When Be on Si's site in 3C-SiC [F-43m] (3C polytype, charge 0, spin 1, about C2v symmetry, nucleus: Si with 4 C at 1.87 to 1.90 Å, 1.87 Å from the atom with the most spin, mean of 4 alike) is calculated with DD-PBE0 on HSE06 geometries (remark: the isotropic part lacks core polarization), the ²⁹Si a_iso is 10.9 MHz and the anisotropic ²⁹Si hyperfine constant b (A∥ = a + 2b) is -0.52 MHz.